Calculated properties

* GdCu2Ge2 in I4/mmm, (100) surface, 8.1 Å film: HSE03 density of states within about 0.2 eV of the Fermi level 0.417 states/eV per atom, spin polarisation near the Fermi level 27.45 %, largest spin moment on one atom 7.264 μB
* tetragonal Sn₂Si₃C₂Ge₃ in I4̄m2, (100) surface, 3.7 Å film: DFT (r2SCAN) (remark: doubtful) density of states within about 0.2 eV of the Fermi level 0.302 states/eV per atom
* monoclinic PdCo₃SiGe₃ in Cm, (010) surface, 7.1 Å film: hybrid DFT (HSE06) density of states within about 0.2 eV of the Fermi level 0.325 states/eV per atom
* PdAuAg4 in C2/m, (010) surface, 6.1 Å film: DFT (LDA) (remark: doubtful) density of states within about 0.2 eV of the Fermi level 0.300 states/eV per atom
* cubic La-Y-Cu compound LaYCu₂ in Fm3̄m: DFT (r2SCAN) density of states within about 0.2 eV of the Fermi level 0.691 states/eV per atom, mean Fermi velocity 4.360 10⁵ m/s
* tetragonal Pu-Ni-In compound Pu₂Ni₂In in P4/mbm, (100) surface, 14.2 Å film: DFT-PBEsol (remark: not the ground state) density of states within about 0.2 eV of the Fermi level 3.325 states/eV per atom, spin polarisation near the Fermi level 83.84 %, largest spin moment on one atom 4.924 μB
* tetragonal Hf-Zr-Ag compound HfZrAg in I4mm, (110) surface, 11.3 Å film: rev-vdW-DF2 density of states within about 0.2 eV of the Fermi level 1.138 states/eV per atom
* tetragonal Sc-Sn-Bi compound Sc₅SnBi₄ in I4/m: r²SCAN+SOC density of states within about 0.2 eV of the Fermi level 0.261 states/eV per atom
* hexagonal Y-Sc-Ga compound Y₂ScGa₆ in P6/mmm, (101̄0) surface, 19.0 Å film: DFT (r2SCAN) density of states within about 0.2 eV of the Fermi level 0.464 states/eV per atom
* hexagonal NbTe₂ (niobium telluride) in P6₃/mmc, free-standing 2D crystal, 2 layers: rev-vdW-DF2 density of states within about 0.2 eV of the Fermi level 0.849 states/eV per atom
* trigonal NbWSi₂C₄ in P3m1, (112̄0) surface, 7.8 Å film: hybrid DFT (HSE06) density of states within about 0.2 eV of the Fermi level 0.176 states/eV per atom
* RhPdZnAl in P4mm, (110) surface, 6.4 Å film: DFT-PBEsol density of states within about 0.2 eV of the Fermi level 0.389 states/eV per atom
* hexagonal Pd-In-Bi compound Pd₆InBi₂ in P6̄2m, (101̄0) surface, 19.5 Å film: DFT (r2SCAN) density of states within about 0.2 eV of the Fermi level 0.325 states/eV per atom
* rhombohedral Co-Cu compound CoCu₆ in R3̄m, (0001) surface, 14.4 Å film: DFT-PBEsol density of states within about 0.2 eV of the Fermi level 0.506 states/eV per atom, spin polarisation near the Fermi level -33.83 %, largest spin moment on one atom 1.567 μB
* tetragonal Sc₅As₄S in I4/m: OFR2 density of states within about 0.2 eV of the Fermi level 0.213 states/eV per atom
* MoIr2Co in I4/mmm, (100) surface, 7.6 Å film: mBEEF density of states within about 0.2 eV of the Fermi level 0.977 states/eV per atom, spin polarisation near the Fermi level -0.63 %, largest spin moment on one atom 2.012 μB
* hexagonal Zr₄AlC₂Sb in P6̄m2: SOGGA density of states within about 0.2 eV of the Fermi level 0.377 states/eV per atom
* Nb-W compound Nb₄W₃, (0001) slab, about 13 Å thick ({111} on the underlying cubic axes), with Mo for the outermost W: DFT-PBEsol (remark: doubtful) density of states within about 0.2 eV of the Fermi level 0.805 states/eV per atom
* Ti2Nb2CN3 in P4mm, (110) surface, 4.3 Å film: hybrid DFT (HSE06) density of states within about 0.2 eV of the Fermi level 0.472 states/eV per atom
* Au2Ga2Sb in P63/mmc, (0001) surface, 19.2 Å film: DFT (r2SCAN) (remark: doubtful) density of states within about 0.2 eV of the Fermi level 0.256 states/eV per atom
* BaRh2GaAs in I4mm, (100) surface, 8.4 Å film: BLYP density of states within about 0.2 eV of the Fermi level 0.573 states/eV per atom
* orthorhombic Ti-Mo-Ga compound Ti₃MoGa₂ in Cmmm, (100) surface, 4.3 Å film: SG4 density of states within about 0.2 eV of the Fermi level 1.306 states/eV per atom
* monoclinic Sc₂CoSiGe in C2/m, (001) surface, 8.3 Å film: DFT (LDA) density of states within about 0.2 eV of the Fermi level 0.627 states/eV per atom
* tetragonal Ni-Ag-Zn compound NiAg₂Zn₅ in I4/mmm, (100) surface, 10.0 Å film: DFT-PBEsol density of states within about 0.2 eV of the Fermi level 0.294 states/eV per atom
* Hf4CoAg in P4/mmm: DFT (r2SCAN) density of states within about 0.2 eV of the Fermi level 0.585 states/eV per atom, spin polarisation near the Fermi level -2.74 %, largest spin moment on one atom 1.403 μB
* V2SnO6 in P-31m, (11-20) surface, 9.7 Å film: DFT (LDA) density of states within about 0.2 eV of the Fermi level 0.231 states/eV per atom, spin polarisation near the Fermi level 50.16 %, largest spin moment on one atom 0.700 μB
* trigonal AgMnSe₂ (silver manganese selenide) in P3̄m1, (112̄0) surface, 3.8 Å film: r²SCAN+rVV10 (remark: doubtful) density of states within about 0.2 eV of the Fermi level 0.647 states/eV per atom
* ScHfN2 in P4/mmm, (110) surface, 11.2 Å film: OFR2 density of states within about 0.2 eV of the Fermi level 0.276 states/eV per atom
* cubic V-W-Mo-Ru compound VWMoRu in F4̄3m: DFT (r2SCAN) density of states within about 0.2 eV of the Fermi level 0.906 states/eV per atom, mean Fermi velocity 3.568 10⁵ m/s
* hexagonal Hf₂AlB₆ (hafnium aluminum boride) in P6/mmm, (101̄0) surface, 9.2 Å film: DFT (r2SCAN) density of states within about 0.2 eV of the Fermi level 0.335 states/eV per atom
* Ir-Rh compound IrRh₄, (110) slab, about 8 Å thick ({210} on the underlying cubic axes), with Cu for the outermost Rh: DFT-PBEsol density of states within about 0.2 eV of the Fermi level 1.201 states/eV per atom
* VPtB in Cmcm, (100) surface, 9.3 Å film: r²SCAN+SOC density of states within about 0.2 eV of the Fermi level 0.647 states/eV per atom